Calculated properties

With r²SCAN+rVV10, we obtain for a restructured amorphous Si3N4 surface bearing NH2 and NH following exchange of 1.7 NH2 per nm² for chlorine (1.16 nm² cell) (remark: one patch of a glass that a learned potential made) a shift of the vacuum level from the unmodified surface (against the potential deep in the slab) of 0.55 eV.

Calculations on H adsorbed on clean Si(100)-p(2×2) with tilted dimers, 10.2 atoms/nm² (1.18 nm² cell) with r²SCAN+rVV10 (remark: a rebuilt layer, which a real surface needn't reach; this method missed its lab check on level shifts) yield a shift of the vacuum level from the unmodified surface (against the potential deep in the slab) of -0.39 eV.

With r²SCAN+rVV10, we obtain for initially bare bixbyite In2O3(111), after replacing 1.7 O per nm² by S (1.78 nm² cell) a shift of the vacuum level from the unmodified surface (against the potential deep in the slab) of 0.31 eV.

Calculations on HF/a-HfO2 at 1.7 HF adsorbed per nm², with 6.7 OH per nm² before adsorption (1.20 nm² cell) with r²SCAN+rVV10 (remark: a rebuilt layer, which a real surface needn't reach; one patch of a glass that a learned potential made) yield a shift of the vacuum level from the unmodified surface (against the potential deep in the slab) of 0.33 eV.

With HSE06//r²SCAN+rVV10, we obtain for the clean p(2×2)-reconstructed Ge(100) surface with asymmetric (buckled) dimers after uptake of 1.6 HCl/nm² (1.28 nm² cell) (remark: r2SCAN+rVV10 missed its lab check on level shifts) a shift of the vacuum level from the unmodified surface (against the potential deep in the slab) of 0.56 eV.

With r²SCAN+rVV10, we obtain for hydroxylated rutile SnO2(110), with 4.7 terminal OH and 4.7 bridging OH per nm², after replacing 9.3 OH per nm² by F (1.29 nm² cell) (remark: sensitive to the slab's thickness) a shift of the vacuum level from the unmodified surface (against the potential deep in the slab) of 2.54 eV.

With RPBE//r²SCAN+rVV10, we obtain for initially bare anatase TiO2(101), after replacing 7.8 O per nm² by S (1.16 nm² cell) a shift of the vacuum level from the unmodified surface (against the potential deep in the slab) of 0.85 eV.

Calculations on initially bare Si0.5Ge0.5(100), with buckled dimers (p(2×2)), after adsorbing 8.2 F per nm² (1.23 nm² cell) with RPBE//r²SCAN+rVV10 (remark: a rebuilt layer, which a real surface needn't reach; one random arrangement of the alloy; r2SCAN+rVV10 missed its lab check on level shifts) yield a shift of the vacuum level from the unmodified surface (against the potential deep in the slab) of 0.88 eV.

With HSE06//r²SCAN+rVV10, we obtain for initially bare AlN(10-10), after adsorbing 2.2 H per nm² (0.93 nm² cell) a shift of the vacuum level from the unmodified surface (against the potential deep in the slab) of 0.24 eV.

With HSE06//r²SCAN+rVV10, we obtain for hydroxylated α-Al2O3(0001), with 15.3 bridging OH per nm², after adsorbing 1.5 HF per nm² (1.37 nm² cell) (remark: a rebuilt layer, which a real surface needn't reach) a shift of the vacuum level from the unmodified surface (against the potential deep in the slab) of 0.38 eV.

With HSE06//r²SCAN+rVV10, we obtain for monolayer MoS2, after adsorbing 5.7 O per nm² (1.40 nm² cell) (remark: a rebuilt layer, which a real surface needn't reach) a shift of the vacuum level from the unmodified surface (against the potential deep in the slab) of 1.85 eV.

With RPBE//r²SCAN+rVV10, we obtain for initially bare monoclinic ZrO2(-111), after adsorbing 1.5 HCl per nm² (1.33 nm² cell) a shift of the vacuum level from the unmodified surface (against the potential deep in the slab) of 0.18 eV.

With RPBE//r²SCAN+rVV10, we obtain for rearranged bare β-Ga2O3(010) after 2-for-1 replacement of oxygen by bromine (0.7 O replaced per nm²) (1.37 nm² cell) (remark: a rebuilt layer, which a real surface needn't reach) a shift of the vacuum level from the unmodified surface (against the potential deep in the slab) of -0.80 eV.

Calculations on α-cristobalite SiO2(101) with a single-silanol density of 4.9 nm⁻², after 1.2 nm⁻² of OH were swapped for F (1.63 nm² cell) with rev-vdW-DF2//r²SCAN+rVV10 yield a shift of the vacuum level from the unmodified surface (against the potential deep in the slab) of 0.14 eV.